Computed values

SiH4/Co(0001) adsorption system by detailed balance with unit sticking on rev-vdW-DF2 (remark: this method missed its lab check on binding energies; some starts fell apart, so it may be short-lived) => log10(k_des/s⁻¹) at 200 °C -5.7, log10(k_des/s⁻¹) at 300 °C -2.1, log10(k_des/s⁻¹) at 400 °C 0.3
yttrium platinum germanide (YPtGe) (Pnma), at the r2SCAN equilibrium geometry, lattice constants ordered b < a < c by r2SCAN + Boltzmann transport with a constant mean free path (remark: not checked against measurements) => transverse orbital magnetoresistance Δρ/ρ at Bλ = 100 T nm (averaged over three axes) 2.3 %, transverse orbital magnetoresistance Δρ/ρ at Bλ = 1000 T nm (averaged over three axes) 50 %, longitudinal orbital magnetoresistance Δρ/ρ at Bℓ = 100 T nm, averaged over three axes 1.3 %, longitudinal orbital magnetoresistance Δρ/ρ at Bℓ = 1000 T nm, averaged over three axes 24 %
reaction RuCl4* → RuCl3* + Cl* on Ru/Si-terminated CsCl-type RuSi(110) by harmonic transition-state theory on RPBE//rev-vdW-DF2 (remark: further bonds break past the saddle) => log10 of the rate constant of the forward reaction in s⁻¹ at 200 °C 9.8, log10 of the rate constant of the forward reaction in s⁻¹ at 300 °C 10.4, log10 of the rate constant of the forward reaction in s⁻¹ at 400 °C 10.8, log10(k_rev/s⁻¹) at 300 °C, per site at unit coverages 7.3, log10 of the reaction probability per gas-surface collision at 300 °C 0.0
4H-SiC (P63mc), Mg on Si's site next to N on C's site, 4H polytype, charge -1, Cs symmetry, local vibrational mode: the highest of 2, in a phonon gap by HSE06 at r2SCAN's lattice (remark: its lab check passed, but had no case like this) => harm. freq. 725 cm⁻¹
zinc-blende AlAs, hydrogen in an interstitial position (H_i), charge -1, atom: As with 4 Al at 2.41 to 2.44 Å, 2.8 Å from the defect by HSE06 ΔSCF on r2SCAN geometries (remark: such values missed their lab check) => E_B(As 3d) − E_B(As 3d, perfect crystal) -0.59 eV
amorphous In-Ga oxide (In:Ga = 1:5), In atom (neighbours O at 2.05, 2.12, 2.14, 2.19, 2.42 and 2.52 Å; nearest metal Ga at 2.95 Å; 4.65 Å from the defect) at an O vacancy (charge +1; the missing O was bonded to 3 Ga; nearest metals Ga at 1.7 Å, Ga at 1.8 Å, Ga at 2.3 Å, Ga at 2.7 Å and Ga at 3.4 Å) by HSE06 on r2SCAN geometries (remark: a learned potential made the glass; the structure isn't a minimum in HSE06; this form is never the stable one in HSE06) => integrated s spin density within the atom's PAW sphere 0.002 electrons, p-orbital spin population in the atom's PAW sphere 0.002 electrons, d-orbital spin population in the atom's PAW sphere 0.001 electrons
the gas-phase ligand exchange MoBr4 + Al(CH3)2Cl → MoBr3Cl + Al(CH3)2Br by ωB97X-D3(BJ) => newly formed Mo–Cl bond distance in product 1 2.22 angstrom, Mo-Cl Mayer BO (bond formed, product 1) 1.13, Hirshfeld charge of Mo in the first product 0.52 e, length of the new aluminum–bromine bond in the second reaction product 2.27 angstrom, Al–Br Mayer bond order in the second product (new bond) 1.12, q(Al) (Hirshfeld, second product) 0.55 e
dissociation of adsorbed SiH4 into adsorbed SiH3 and H on Si-precovered Rh(111) (9.9 Si atoms per nm²), slab area 1.01 × 10⁻¹⁴ cm² per cell by RPBE//rev-vdW-DF2 (remark: the reactant is unbound in this method, so this means little) => activation energy from the adsorbed reactant 0.36 eV
homogeneous gas reaction WOF4 + BH3 → WH(BH2O)F4 (addition route) by transition-state theory with Eckart tunneling on ωB97M-V//ωB97X-D3(BJ) (remark: not checked against measurements; overstated, as the saddle lies below the reactants; may be far slower at low pressure) => decadic logarithm of the reaction rate constant in cm³ per molecule per second at 100 °C in the high-pressure limit -13.5, decadic logarithm of the reaction rate constant in cm³ per molecule per second at 200 °C in the high-pressure limit -13.3, decadic logarithm of the reaction rate constant in cm³ per molecule per second at 300 °C in the high-pressure limit -13.2, decadic logarithm of the reaction rate constant in cm³ per molecule per second at 400 °C in the high-pressure limit -13.1
antiparallel BL SnS2 in the AbC AcB → AbC BaC sliding transition, ε_xx = ε_yy = +4%, atomic planes listed from the bottom, A/B/C for anions and a/b/c for cations by rev-vdW-DF2 (remark: not checked against measurements; sensitive to the choice of valence shells) => interlayer E_bind 17.15 meV/Å^2, barrier height along the sliding path 26.13 meV per unit cell, sliding energy barrier per unit area 2.064 meV/Å^2, theoretical shear strength for interlayer slip 473 MPa
the reaction O2* → 2 O* on Ir(111) precovered with 5.8 O per nm², 1.03 nm² cell by harmonic transition-state theory on optB88-vdW//rev-vdW-DF2 (remark: the same calculation in rev-vdW-DF2 missed its lab check on clean surfaces' barriers) => log10 of the rate constant of the forward reaction in s⁻¹ at 200 °C 11.2, log10 of the rate constant of the forward reaction in s⁻¹ at 300 °C 11.5, log10 of the rate constant of the forward reaction in s⁻¹ at 400 °C 11.7, log10(k_rev/s⁻¹) at 300 °C, per site at unit coverages -3.7
OsAl with an amorphous structure, liquid-quenched, without atomic vibrations by PBEsol + Kubo-Greenwood (remark: the same calculation in r2SCAN missed its lab check on glasses; a learned potential made the glass) => electrical resistivity in the T → 0 limit 223 μΩ-cm
zinc-blende Si0.5Ge0.5, iron in an interstitial position (Fe_i), an ordered alloy, charge +1, spin 3/2, about C3v symmetry, nucleus: Ge with 4 Si at 2.40 to 2.44 Å and 1 Fe at 2.84 Å, 2.84 Å from the atom with the most spin, mean of 3 alike by DD-PBE0 on HSE06 geometries => Voronoi atomic spin population ρ -0.013 electrons
Ti adatom layer on the Si-terminated (111) face of C54-type TiSi2, slab area 1.36 × 10⁻¹⁴ cm² per cell by optB88-vdW//rev-vdW-DF2 (remark: not checked against measurements) => average formation energy per adsorbate with respect to solid Ti, 0.7 adsorbates/nm² -0.22 eV, average formation energy per adsorbate with respect to solid Ti, 2.9 adsorbates/nm² -0.20 eV, average formation energy per adsorbate with respect to solid Ti, 17.6 adsorbates/nm² 0.00 eV
gas-phase reaction GeCl(OH)3 → GeCl(OH)2 + OH by ωB97M-V//PBE0-D3(BJ) (remark: not checked against measurements) => bond dissociation enthalpy at 298 K 420.2 kJ/mol, reaction Gibbs free energy at 298 K and 1 bar 374 kJ/mol, reaction Gibbs free energy at 500 K and 1 bar 341 kJ/mol, reaction Gibbs free energy at 700 K and 1 bar 309 kJ/mol
adsorbate-free Si(001)-(2x1), band of the rock of PH2 bonded to Si (one mode per cell) at the reacting site after the step PH3(g) → PH2* + H* (at the two atoms of one dimer (bare Si and bare C)), computational cell 2.4 nm² in area by r2SCAN+rVV10 (remark: the product may have lower forms) => harm. freq. 688 cm⁻¹
gaseous CuBr2⁻, singlet, anion of: copper dibromide by ωB97X-D3(BJ) => energy of zero-point vibrations 0.041 eV
reaction [Sn(OH)6]²⁻ + C3H4O4 ⇌ [Sn(C3H2O4)(OH)4]²⁻ + 2 H2O in aqueous solution, ligand, in any protonation state: malonate by LC-ωPBE-D3(BJ)/SMD//B3LYP-D4 with no outer waters (remark: not checked against measurements, and ωB97M-V/SMD's mean absolute error on binding constants is 8.1 log units) => logarithmic equilibrium constant log K at 25 °C 17.8
an extra Mo atom in amorphous HfAl2O5, charge 0, mean over cells by r2SCAN (remark: a learned potential made the glass) => Mo Bader charge, initial configuration of migration 0.81 e, total magnetisation at the starting point of the migration path 1 μ_B, minimum Mo–neighbour separation at the beginning of the migration path 2.11 angstrom, network deformation energy of the glass in the initial configuration of the diffusion hop 2.12 eV
gaseous TeHBr, name: bromohydridotellurium by binary-encounter-Bethe (BEB) theory on Hartree-Fock orbitals with an ωB97M-V threshold (remark: not checked against measurements) => total ionization cross section at an incident electron energy of 70 eV 9.49 Å², total ionization cross section at an incident electron energy of 100 eV 8.69 Å², total ionization cross section at an incident electron energy of 200 eV 6.31 Å², total ionization cross section at an incident electron energy of 500 eV 3.46 Å², total ionization cross section at an incident electron energy of 1000 eV 2.04 Å²
hydroxylated m-ZrO2(-111) with 4.5 × 10¹⁴ bridging OH/cm², reaction Ru(tmm)(CO)3 → Ru(tmm)(CO)2* + CO (Ru(tmm)(CO)3 = tricarbonyl(trimethylenemethane)ruthenium) at a full inhibitor layer of acetic acid (bound by AcOH + OH* → C2H3O2* + H2O; 4.5 per nm²), 1.33 nm² of surface per supercell by rev-vdW-DF2//r2SCAN+rVV10 (remark: not checked against measurements; from a constrained structure, not a true saddle) => transition-state energy relative to the separated reactants 3.05 eV, activation barrier from the adsorbed state 3.64 eV, ΔE_TS = E_TS(with inhibitor) − E_TS(without inhibitor), best site on each surface 2.13 eV
OSG (SiCOH) with a Si-CH2-Si to Si-O-Si ratio of 1:3 (Si32C16O48H32 cell), one H2 molecule, in one cell's bottleneck (nearest atom of the empty glass 1.87 Å from its center), at the TS, where the tightest contact is H···H at 1.93 Å by r2SCAN+rVV10 (remark: the glass is a bond-switching model) => sum of the net Bader charges of the molecule's atoms 0.00 e, bond length r of the molecule 0.743 angstrom, greatest distance moved by any atom of the glass 0.28 angstrom, host strain energy 0.03 eV
Al3V intermetallic (I4/mmm), aluminum self-interstitial (Al_i), Al-Al dumbbell on the Al site, approximately along ⟨001⟩, D0_22 structure by PBEsol + dilute-defect thermodynamics (remark: not checked against measurements) => effective formation energy at 300 °C in the stoichiometric crystal 4.99 eV, apparent defect formation energy at 300 °C, 0.2 at.% excess Al 4.57 eV, apparent defect formation energy at 300 °C, 0.2 at.% excess V 5.31 eV
amorphous Si3N4 with 4.3 NH2 and 4.3 NH per nm², reaction NH2* + BuSH → SBu* + NH3 (BuSH = butanethiol), 1.16 nm² cell, gas at 10 Pa by transition-state theory on HSE06-D3(BJ)//r2SCAN+rVV10 (remark: r2SCAN+rVV10 missed its lab check on sticking probabilities; its edge-sharing tetrahedra may be unusually reactive; one patch of a glass that a learned potential made; the slab has a lower form) => E_a(from adsorbed state, 250 °C) in the Arrhenius rate law 1.09 eV, log k (base 10, k in s⁻¹) for the surface reaction from the adsorbed state at 250 °C 1.1, log k_b (base 10, backward reaction, s⁻¹) at 250 °C 0.9, log10 of the probability of reaction per gas-surface collision at 250 °C -8.7
(101) face of alpha-cristobalite SiO2 carrying 4.9 hydroxyls per square nanometre as single silanols, C atom (in C13H17HfO4; bonded to H, 2 C and Hf; C-C 1.48 to 1.54 Å, C-Hf 2.29 Å) of the adsorbed product of the step O-Hf(MeCp)2(OMe)* + O3 → O-Hf(MeCp)(OMe)(MeCpO3)* (earlier: Hf(MeCp)2Me(OMe) binds at O-H and loses Me as CH4), adsorbate coverage of 0.61 per nm² by r2SCAN on r2SCAN+rVV10 geometries (remark: the product may have lower forms) => ground-state q_Bader(C) -0.32 e, Bader charge on core-ionised C, counting the hole's positive charge -1.14 e, Bader electrons gained by the adsorbate upon core-hole creation (overestimates the charge transfer) 0.10
gaseous Pt(OH)2, name: dihydroxoplatinum by ωB97M-V without VV10//ωB97X-D3(BJ) (remark: a ground state's spin is unsure) => μ 0.00 D
amorphous 2:1:1 indium-gallium-zinc oxide, O atom (neighbours Zn at 2.00 Å (which has 4 O), Zn at 2.05 Å (4 O), In at 2.06 Å (5 O), Zn at 2.11 Å (4 O)), non-defective cell, melt-quench realization 3, spectrum broadened by 1 eV, photon energies calibrated using the experimental ZnO peak by r2SCAN with half a core hole (remark: not checked against measurements; a learned potential made the glass) => O K-edge XANES peak cross-section (only peak) 1.25 Mb
antipolar orthorhombic ZrO2 (space group Pbca) in which aluminum and gadolinium substitute for 6.25% and 6.25% of the cations, respectively, and 3.12% of the oxygen sites are left empty to compensate, no applied stress, one SQS realization with cell contents Zr28Al2Gd2O62 by PBEsol (remark: not checked against measurements; a more distorted form of the stress-free polar phase is lower) => energy referenced to the polar Pca21 structure -20.0 meV per formula unit
Cr single atom + 21.8° 5/7 tilt GB (B-B bonds) in free-standing h-BN monolayer, at the saddle point for penetration through the sheet by r2SCAN+rVV10 => energy cost of deforming the sheet 4.84 eV
reaction MoH(Cp)* → Mo(Cp)* + H* on Si-terminated Mo3Si(110) by rev-vdW-DF2 (remark: this method missed its lab check) => activation energy from the adsorbed reactant 0.38 eV
gas-phase reaction BiH2(CF3) → BiH + CHF3 by transition-state theory on PBE0-D3(BJ) (remark: not checked against measurements; the products need a change of spin) => log10[k∞(200 °C)/s⁻¹] -4.4, log10[k∞(300 °C)/s⁻¹] -1.3, log10[k∞(400 °C)/s⁻¹] 0.9
hydrogenated amorphous silicon-carbon alloy (a-SiC:H) with 42 at.% H (model composition Si40C44H60), one triplet O2 molecule, at the saddle point, passing through a ring of 9 Si and 9 C at one cell's bottleneck, centered 1.66 Å from the nearest atom of the glass before gas insertion, closest approach O to H 1.87 Å by r2SCAN+rVV10 (remark: the glass is a bond-switching model; the search can miss sites where the gas takes an electron or reacts) => rigid-host harmonic ω_max of the guest 1410 cm⁻¹, 2nd largest harmonic wavenumber of the guest species with the host immobilized 330 cm⁻¹, 3rd highest harmonic frequency from the guest-only partial Hessian 300 cm⁻¹, 4th highest guest harmonic frequency in the frozen-host approximation 220 cm⁻¹, 5th highest guest harmonic frequency in the frozen-host approximation 180 cm⁻¹